| compound | system | method | remark | result |
|---|---|---|---|---|
| a-SiO2 (normal density, bond-switching model) | reaction Si-O + HBr → Si-Br + H-O of one molecule with one Si-O bond, pre-reaction complex at a representative 1.6 Å Si–O bond, attacked Si coordinated by 4 O, leaving O by 2 Si at 155° to that bond | r2SCAN+rVV10 | the glass is a bond-switching model | Bader charge of the attacked Si 3.27 e; Bader charge of the leaving O -1.64 e; Bader charge of the molecule's Br -0.10 e; Bader charge of the transferred H 0.14 e |
| amorphous SiOₓ with x = 1.75 (modelled as Si40O70) | reaction Si-O + H2 → Si-H + H-O of one molecule with one Si-O bond, at one 1.62 Å bond picked as typical, with the attacked Si bonded to 4 O, and the leaving O to 2 Si at an angle of 125° to the bond, at the transition state | r2SCAN+rVV10 | the glass is a bond-switching model | Bader charge of the attacked Si 3.22 e; Bader charge of the leaving O -1.56 e; Bader charge of the molecule's attacking H -0.61 e; Bader charge of the transferred H 0.58 e |
| hydrogenated amorphous silicon carbide (SiC:H) with 42% H (modelled as Si40C44H60) | reaction Si-CH3 + H2S → Si-SH + CH4 of one molecule with one Si-CH3 bond, at one 1.86 Å bond picked as typical, with the attacked Si bonded to 4 C, and the leaving C to 3 H and 1 Si at angles of 107°, 113° and 114° to the bond, before the molecule comes | r2SCAN+rVV10 | the glass is a bond-switching model | Bader charge of the attacked Si 2.75 e; Bader charge of the leaving C -0.76 e |
| organosilicate glass (SiCOH) with one methyl group to three Si (modelled as Si30C10O55H30) | reaction Si-CH3 + CH3OH → Si-OCH3 + CH4 of one molecule with one Si-CH3 bond, at one 1.83 Å bond picked as typical, with the attacked Si bonded to O at 1.61, O at 1.62, O at 1.64 and C at 1.83 Å, and the leaving C to 3 H and 1 Si at angles of 110°, 111° and 112° to the bond, before the molecule comes | r2SCAN+rVV10 | the glass is a bond-switching model | Bader charge of the attacked Si 3.16 e; Bader charge of the leaving C -0.74 e |
| amorphous TiSi2O6 | reaction Si-O + H2O → Si-OH + H-O of one molecule with one Si-O bond, at one 1.61 Å bond picked as typical, with the attacked Si bonded to 4 O, and the leaving O to 1 Si and 1 Ti at an angle of 139° to the bond, before the molecule comes | r2SCAN+rVV10 | a learned potential made the glass | Bader charge of the attacked Si 3.27 e; Bader charge of the leaving O -1.40 e |
| amorphous SiO2 with one OH group to six Si (modelled as Si36O75H6) | reaction Si-O + HBr → Si-Br + H-O of one molecule with one Si-O bond, at one 1.63 Å bond picked for a low transition state, with the attacked Si bonded to 4 O, and the leaving O to 2 Si at an angle of 136° to the bond, with the molecule beside it, before it reacts | r2SCAN+rVV10 | the glass is a bond-switching model | Bader charge of the attacked Si 3.26 e; Bader charge of the leaving O -1.61 e; Bader charge of the molecule's Br -0.20 e; Bader charge of the transferred H 0.23 e |
| amorphous MgSiO3 | reaction Si-O + H2 → Si-H + H-O of one molecule with one Si-O bond, at one 1.63 Å bond picked as typical, with the attacked Si bonded to 4 O, and the leaving O to 1 Si and 2 Mg at angles of 117° and 125° to the bond, before the molecule comes | r2SCAN+rVV10 | a learned potential made the glass | Bader charge of the attacked Si 3.22 e; Bader charge of the leaving O -1.64 e |
| hydrogenated amorphous silicon, with 10% H (modelled as H12Si108) | reaction Si-Si + HCl → Si-Cl + H-Si of one molecule with one Si-Si bond, at one 2.33 Å bond picked for a low transition state, with the attacked Si bonded to 4 Si, and the leaving Si to 4 Si at angles of 89°, 111° and 134° to the bond, with the molecule beside it, before it reacts | r2SCAN+rVV10 | a learned potential made the glass | Bader charge of the attacked Si 0.01 e; Bader charge of the leaving Si 0.05 e; Bader charge of the molecule's Cl -0.34 e; Bader charge of the transferred H 0.28 e |
| OSG network (SiCOH) of composition Si22C22O33H66 with as many CH3 groups as silicon atoms | reaction Si-CH3 + CH3OH → Si-OCH3 + CH4 of one molecule with one Si-CH3 bond, after reaction at one Si–C bond (1.84 Å) chosen for its low-lying transition state, where the attacked Si had 3 O and 1 C neighbors and the leaving C had 3 H and 1 Si, at 111°, 111° and 112° to the bond | r2SCAN+rVV10 | the glass is a bond-switching model | Bader charge of the attacked Si 3.24 e; Bader charge of the molecule's O -1.39 e |
| porous organosilicate glass (SiCOH) with a CH3:Si ratio of 2:3 (Si27C18O45H54 model) | reaction Si-CH3 + CH3OH → Si-OCH3 + CH4 of one molecule with one Si-CH3 bond, one 1.84 Å bond selected for a low-lying TS, attacked Si [3 O, 1 C], leaving C [3 H, 1 Si], angles 111°, 111°, 112° to the bond, bare, before the molecule | r2SCAN+rVV10 | the glass is a bond-switching model | Bader charge of the attacked Si 3.16 e; Bader charge of the leaving C -0.78 e |
| Si42C10O64 model of amorphous silicon oxycarbide containing 9 at.% carbon and no hydrogen | reaction Si-O + HBr → Si-Br + H-O of one molecule with one Si-O bond, once reacted, at one 1.67-Å bond, selected as giving a low product energy, whose attacked Si carries 4 O and whose leaving O carries 2 Si set at 133° to the bond | r2SCAN+rVV10 | the glass is a bond-switching model | Bader charge of the attacked Si 3.13 e; Bader charge of the leaving O -1.44 e; Bader charge of the molecule's Br -0.67 e; Bader charge of the transferred H 0.64 e |
| glassy Si4O5N2 | reaction Si-O + HCl → Si-Cl + H-O of one molecule with one Si-O bond, product, one typical site with d(Si–O) = 1.64 Å and ∠Si–O–Si = 117° before reaction, attacked Si bound to 3 O + 1 N, leaving O to 2 Si | r2SCAN+rVV10 | a learned potential made the glass | Bader charge of the attacked Si 3.15 e; Bader charge of the leaving O -1.50 e; Bader charge of the molecule's Cl -0.76 e; Bader charge of the transferred H 0.67 e |
| organosilicate glass (SiCOH) with CH2 as a quarter of its bridges (modelled as Si32C16O48H32) | reaction Si-C + H2S → Si-SH + H-C of one molecule with one Si-C bond, at one 1.85 Å bond picked for a low transition state, with the attacked Si bonded to 2 O and 2 C, and the leaving C to 2 H and 2 Si at angles of 106°, 111° and 114° to the bond, before the molecule comes | r2SCAN+rVV10 | the glass is a bond-switching model | Bader charge of the attacked Si 3.04 e; Bader charge of the leaving C -1.46 e |
| glassy Hf2Si2O5N2 | reaction Si-N + HBr → Si-Br + H-N of one molecule with one Si-N bond, at one 1.75 Å bond picked for a low transition state and as typical, with the attacked Si bonded to 2 O and 2 N, and the leaving N to 3 Si at angles of 110° and 120° to the bond, with the molecule beside it, before it reacts | r2SCAN+rVV10 | a learned potential made the glass; other bonds change too | Bader charge of the attacked Si 3.15 e; Bader charge of the leaving N -2.30 e; Bader charge of the molecule's Br -0.08 e; Bader charge of the transferred H 0.14 e |
| Si40O40N18C10H14 model of amorphous SiOCN with 11 at.% hydrogen | reaction Si-N + HBr → Si-Br + H-N of one molecule with one Si-N bond, at one 1.78 Å bond picked as typical, with the attacked Si bonded to 1 O, 2 N and 1 C, and the leaving N to 3 Si at angles of 109° and 126° to the bond, at the transition state | r2SCAN+rVV10 | the glass is a bond-switching model; the attacked bond doesn't fully break | Bader charge of the attacked Si 3.02 e; Bader charge of the leaving N -2.10 e; Bader charge of the molecule's Br -0.52 e; Bader charge of the transferred H 0.35 e |
| glassy Zn2SiO4 | reaction Si-O + HCl → Si-Cl + H-O of one molecule with one Si-O bond, at one 1.63 Å bond picked for a low transition state, with the attacked Si bonded to 4 O, and the leaving O to 1 Si and 2 Zn at angles of 98° and 110° to the bond, before the molecule comes | r2SCAN+rVV10 | a learned potential made the glass | Bader charge of the attacked Si 3.22 e; Bader charge of the leaving O -1.48 e |
| glassy Si2N2O | reaction Si-N + H2S → Si-SH + H-N of one molecule with one Si-N bond, at one 1.72 Å bond picked for a low transition state, with the attacked Si bonded to 1 O and 3 N, and the leaving N to 3 Si at angles of 87° and 122° to the bond, with the molecule beside it, before it reacts | r2SCAN+rVV10 | a learned potential made the glass | Bader charge of the attacked Si 3.13 e; Bader charge of the leaving N -2.28 e; Bader charge of the molecule's S 0.06 e; Bader charge of the transferred H -0.02 e |
| glassy ZrSiO4 | reaction Si-O + NH3 → Si-NH2 + H-O of one molecule with one Si-O bond, at one 1.67 Å bond picked for a low transition state, with the attacked Si bonded to 4 O, and the leaving O to 1 Si and 2 Zr at angles of 98° and 105° to the bond, with the molecule beside it, before it reacts | r2SCAN+rVV10 | a learned potential made the glass; other bonds change too | Bader charge of the attacked Si 3.21 e; Bader charge of the leaving O -1.48 e; Bader charge of the molecule's N -1.40 e; Bader charge of the transferred H 0.48 e |
| FSG dielectric (SiOF) with [F] = 7 at.% (Si36F8O68) | reaction Si-O + H2S → Si-SH + H-O of one molecule with one Si-O bond, transition structure for scission of a representative 1.61 Å bond in a 168° Si–O–Si bridge, target Si bound to 4 O, departing O to 2 Si | r2SCAN+rVV10 | the glass is a bond-switching model | Bader charge of the attacked Si 3.16 e; Bader charge of the leaving O -1.52 e; Bader charge of the molecule's S -0.59 e; Bader charge of the transferred H 0.64 e |